First-principles data

an extra Co atom in amorphous Al2O3 (charge +2, mean over cells) was studied in r2SCAN (remark: a learned potential made the glass), where its Bader charge on the cobalt (Co) atom at the migration transition state equals 1.24 e, its M_tot (migration transition state) equals 3 μ_B, its nearest-neighbour distance of Co at the migration saddle point equals 1.84 Å and its strain energy of the amorphous host at the migration saddle point equals 4.05 eV.

Within PBEsol ΔSCF on r²SCAN geometries, Au incorporated on the Zn sublattice (Au_Zn) in wurtzite zinc oxide (charge -1, atom: O with 3 Zn at 1.92 to 2.00 Å and 1 Au at 2.06 Å, 2.1 Å from the defect) (remark: such values missed their lab check) is found to have an O 1s core-level shift (CLS) referenced to the ideal bulk crystal of -0.41 eV.

Within PBE0-D3(BJ), gaseous CH3CH(CH3)CHC(CH3)CH3 is found to have a r(C–H) of 1.09 Å, a minimum C–C bond length of 1.330 Å and a length of the longest C-C bond of 1.53 Å.

adsorbed cyclic CH2CH2CH2CH2CH on the Si-terminated RhSi(011) surface (MnP structure type, lattice parameters b < a < c) was studied in r²SCAN+rVV10//rev-vdW-DF2 (remark: the same calculation in rev-vdW-DF2 missed its lab check), where its ΔE_form (ref. CH4(g) and H2(g)) equals 3.29 eV.

CH3C(CH3)C(CH3)CH3 adsorbed on Ru(0001) was studied in r²SCAN+rVV10//rev-vdW-DF2 (remark: the same calculation in rev-vdW-DF2 missed its lab check), where its adsorbate binding energy (negative = attractive) equals -1.58 eV and its ΔE_form (ref. CH4(g) and H2(g)) equals 3.48 eV.

The removal of one surface atom as MoF3(g) on (2×1) O/Mo(110) surface (1/2 ML O in 3-fold hollows) with an additional 10.7 adsorbed F per nm² (periodic surface cell, 1.12 nm² in area) was studied in rev-vdW-DF2//r²SCAN+rVV10 (remark: not checked against measurements; a rebuilt layer, which a real surface needn't reach; an upper bound), where its E_rem, lowest value among the sites found, any ligands sourced from the surface equals 2.43 eV.

the decomposition of surface-bound SiHCl2 to surface-bound SiHCl and chlorine adatom on Ni(111) was studied in optB88-vdW//rev-vdW-DF2 (remark: not checked against measurements), where its reaction energy with each species adsorbed separately equals -0.51 eV.

Within ωB97X-D3(BJ), gaseous MoClBr2⁻ (quintet, anion of: dibromochloromolybdenum) is found to have a distance between Mo and Cl of 2.391 Å, a min. Mo-Br distance (centre to ligand) of 2.486 Å, a largest Mo–Br separation between centre and ligand of 2.536 Å, a θ_Br-Mo-Br of 107 deg, a minimum Br-Mo-Cl angle of 106 deg and a widest angle at molybdenum between Mo–Br and Mo–Cl bonds of 147 deg.

Within r2SCAN, an In atom (with a share of the trapped electrons; neighbours O at 2.12, 2.17, 2.23 and 2.30 Å; nearest metal In at 3.02 Å; 2.59 Å from the defect) at interstitial H (charge -1; as a hydroxyl; nearest metals In at 2.6 Å, In at 2.7 Å, In at 2.7 Å, In at 2.8 Å and In at 2.9 Å) in In2O3 in the amorphous state (remark: such values missed their lab check, which had only other elements; a learned potential made the glass; it may ionize in a larger cell; metals trap two of the electrons, and in HSE06 such forms are almost never as stable as charge +1) is found to have a ¹¹⁵In quadrupolar coupling constant C_Q of -195 MHz and an electric-field-gradient (EFG) asymmetry η of 0.63.

SiCH3 adsorbed on Ni/Si-terminated NiSi(111) was studied in RPBE//rev-vdW-DF2 (remark: the same calculation in rev-vdW-DF2 missed its lab check), where its formation energy E_f with respect to gaseous CH4, SiH4 and H2 equals -0.39 eV.

Within r²SCAN+rVV10, the etch step (*Ge)2GeCl2 + H(g) → (*Ge)GeHCl2 + *Ge• (H• breaking the Ge-Ge back bond; once the site has reacted with 1 Cl2) on Si0.5Ge0.5(100)-(2×1), with one Cl on each dimer atom (at a site where one Ge atom starts bonded to Cl at 2.14, Cl at 2.25, Ge at 2.43, Ge at 2.53 Å, 1.22 nm² cell) (remark: includes the strain of a crowded layer; one random arrangement of the alloy) is found to have a d(Ge–H) of the new bond in the product of 1.53 Å.

Within r²SCAN+rVV10, a free-standing (211) slab of antipolar orthorhombic (Pbca) HfO2 with 5 cation layers (indexing cell 10.0 × 5.2 × 5.0 Å, biaxial strain: +1.5%, adsorbates: none) (remark: not checked against measurements) is found to have an in-plane stress along the 7.36 Å cell edge in the bulk crystal at the same strain (tensile positive) of 6.11 GPa, an in-plane stress perpendicular to the 7.36 Å cell edge in the bulk crystal at the same strain (tensile positive) of 6.34 GPa, a magnitude of the in-plane shearing stress parallel to the cell's 7.36 Å side in a bulk crystal under identical strain of 0.53 GPa, a tensile (+) or compressive (−) surface stress along the cell's 7.36 Å axis of 3.48 N/m, a τ⊥ (surface stress normal to the 7.36 Å cell edge, tension positive) of 3.73 N/m and an unsigned shear surface stress along the cell's 7.36 Å side of 0.00 N/m.

Sb incorporated on the Ga sublattice (Sb_Ga) in monoclinic IGZO (InGaZnO4) [P2/m] (cation-ordered cell, minimum-energy defect configuration for every charge state) was studied in r2SCAN (remark: not checked against measurements), where its defect relaxation volume for q = 0 equals 12.3 Å3, its strain derivative of the formation energy in charge state 0 under tensile biaxial strain in the (001) plane equals -87 meV/% and its dE_f/dε (uniaxial stress ∥ [100], tensile ε > 0, q = 0) equals 31 meV/%.

[Fe(H2O)6]³⁺(aq) + NCS⁻(aq) ⇌ [Fe(NCS)(H2O)5]²⁺(aq) + H2O (ligand, in any protonation state: thiocyanate) was studied in ωB97M-V/SMD//B3LYP-D4 with no outer waters (remark: this method missed its lab check; the method's mean absolute error on like measurements is 8.1 log units), where its lg K for complex formation at 25 °C equals 10.8 and its standard free energy of reaction (ΔG°_r, 25 °C) equals -61.8 kJ/mol.

the BBr3 + SiH3N(CH3)2 → BBr2N(CH3)2 + SiH3Br ligand-exchange transition state in the gas phase (reaction path with spin multiplicity 1) was studied in ωB97X-D3(BJ), where its absolute value of the imaginary frequency equals 164 1/cm and its Hirshfeld charge of the first reactant fragment equals -0.08 e.

Within optB88-vdW//rev-vdW-DF2, NbO2 [I41/a] (remark: not checked against measurements) is found to have a harmonic ΔG of formation from Nb(s) + O2(g) at 200 °C and 1 bar O2 of -2.496 eV per atom, a harmonic ΔG of formation from Nb(s) + O2(g) at 300 °C and 1 bar O2 of -2.434 eV per atom and a harmonic ΔG of formation from Nb(s) + O2(g) at 400 °C and 1 bar O2 of -2.371 eV per atom.